Computed values

LiHfAs$_{2}$ [R$\bar{3}$m, no. 166] (no spin) was studied in r2SCAN meta-GGA, where its shear modulus of elasticity equals 18 GPa and its Young's modulus (Y) equals 48 GPa.
CaF$_{2}$·4H$_{2}$O [C2, no. 5] was studied in r2SCAN+D3, where its average volume per atom equals 9.0 Å^3/atom.
Within r2SCAN meta-GGA, ordered Sr$_{0.5}$Ca$_{0.5}$N [C2/m, no. 12] is found to have an incompressibility of 55 GPa.
Within r2SCAN meta-GGA, HfRu$_{3}$B [Pm$\bar{3}$m, no. 221] is found to have an incompressibility of 260 GPa.
gamma-magnesium hydride [Pbcn, no. 60] was studied in r2SCANh, where its magnetic moment per atom equals 0.00 μB per atom.
NaGe$_{2}$ [I4$_{1}$/amd, no. 141] was studied in r2SCAN meta-GGA, where its average volume per atom equals 24.0 Å^3/atom.
spinel Mn$_{2}$CrO$_{4}$ [Fd$\bar{3}$m, no. 227] (double counting: following, kelvin: 600) was studied in PBEsol+DMFT at 600 K with no U on the anions, where its magnetic-ion PDOS normalized to the total DOS at the poorer DMFT gap edge (0 when the gap is absent or determined by a wide band) equals 58 %.
Within r2SCAN+rVV10, ordered K$_{2}$OsTa$_{0.5}$Nb$_{0.5}$O$_{6}$ [I4$_{1}$/amd, no. 141] is found to have a largest local moment of 1.11 μB, a J$_{s}$ of 0.00 T and an energy gain of the FM state over the most stable alternative spin configuration of -202 meV per magnetic atom.
CaCdB$_{2}$O$_{5}$ [P1, no. 1] was studied in r2SCANh, where its magnetic moment per atom equals 0.00 μB per atom.
HfTi$_{3}$Ge [I4/mmm, no. 139] was studied in r2SCAN meta-GGA, where its ΔH$_{f}$ equals -0.43 eV atom⁻¹.
GdPtHg [P$\bar{6}$2m, no. 189] was studied in r2SCAN meta-GGA, where its calculated band gap E$_{g}$ equals 0.00 eV.
Within r2SCAN+rVV10, LaNi$_{2}$SbO$_{6}$ [C2/m, no. 12] is found to have an average volume per atom of 13.3 Å^3/atom.